According to r2SCAN+rVV10 with HSE06 band edges, a Br monovacancy (V_Br) in ordered MgBr0.5Cl1.5 (R-3m) (remark: further charges may be stable) has an unpaired electron count at charge +1 of 0.00, an unpaired electron count at charge 0 of 1 and an unpaired electron count at charge -1 of 0.00.

At the r2SCAN with HSE06 band edges level, a N monovacancy (V_N) in orthorhombic magnesium germanium nitride (site at 0.1 0.14 0.41, multiplicity 4, Wyckoff letter a) shows an unpaired electron count at charge +3 of 0.00, an unpaired electron count at charge +2 of 1, an unpaired electron count at charge +1 of 0.00, an unpaired electron count at charge 0 of 1 and an unpaired electron count at charge -1 of 0.00.

According to r2SCAN with HSE06 band edges, an Al-on-Sc antisite defect (Al_Sc) in ordered Sc0.5Al0.5N (Pmc2_1) (remark: Its formation energy is below zero at every Fermi level, so either the crystal takes up this defect in bulk, or a competing phase that would limit it isn't listed) has an unpaired electron count at charge +1 of 1 and an unpaired electron count at charge 0 of 0.00.

At the r2SCAN with HSE06 band edges level, a vanadium dopant on a Zn site in YZnPO (R-3m) shows an unpaired electron count at charge +2 of 1, an unpaired electron count at charge +1 of 2, an unpaired electron count at charge 0 of 3, an unpaired electron count at charge -1 of 4 and an unpaired electron count at charge -2 of 5.

At the r2SCAN with HSE06 band edges level, the O self-interstitial (O_i) in CsTaB2O6 (Pmn2_1) shows an unpaired electron count at charge +2 of 2, an unpaired electron count at charge +1 of 1, an unpaired electron count at charge 0 of 0.00 and an unpaired electron count at charge -2 of 0.00.

At the r2SCAN with HSE06 band edges level, a Cr dopant on a Li site (Cr_Li) in octalithium plumbate (Li8PbO6) (R-3) (Wyck. 18f, x/a = 0.02, y/b = 0.37, z/c = 0.88) (remark: further charges may be stable) shows an unpaired electron count at charge +4 of 1, an unpaired electron count at charge +3 of 2, an unpaired electron count at charge +1 of 2, an unpaired electron count at charge 0 of 3, an unpaired electron count at charge -1 of 2 and an unpaired electron count at charge -3 of 2.

At the r2SCAN+rVV10 with HSE06 band edges level, a Zr dopant on an Y site (Zr_Y) in Sr2YAlTe5 (Cmc2_1) (remark: further charges may be stable) shows an unpaired electron count at charge +1 of 0.00 and an unpaired electron count at charge 0 of 1.

At the r2SCAN with HSE06 band edges level, a Cd dopant on an Ag site (Cd_Ag) in silver cobaltite (AgCoO2) (P6_3/mmc) (site at 0 0 0, multiplicity 2, Wyckoff letter a) (remark: further charges may be stable) shows an unpaired electron count at charge +1 of 0.00 and an unpaired electron count at charge 0 of 1.

At the r2SCAN with HSE06 band edges level, interstitial Ta in β-Li3TaO4 (C2/c) shows an unpaired electron count at charge -2 of 1 and an unpaired electron count at charge -3 of 0.00.

At the r2SCAN+rVV10 with HSE06 band edges level, interstitial Mo in 2H-MoTe2 (P63/mmc) shows an unpaired electron count at charge +2 of 0.00, an unpaired electron count at charge +1 of 1, an unpaired electron count at charge 0 of 0.00 and an unpaired electron count at charge -1 of 1.

At the r2SCAN with HSE06 band edges level, a Sb dopant on a Ge site (Sb_Ge) in monoclinic CaGe2O5 (site at 0 0 0, multiplicity 4, Wyckoff letter a) shows an unpaired electron count at charge +1 of 0.00, an unpaired electron count at charge 0 of 1 and an unpaired electron count at charge -1 of 0.00.

At the r2SCAN with HSE06 band edges level, a N dopant on an O site (N_O) in Sr4Bi2O9 (P2_1/c) (site multiplicity 4, Wyckoff letter e, coordinates 0.23 0.54 0.47) shows an unpaired electron count at charge +3 of 0.00, an unpaired electron count at charge +2 of 1 and an unpaired electron count at charge -1 of 0.00.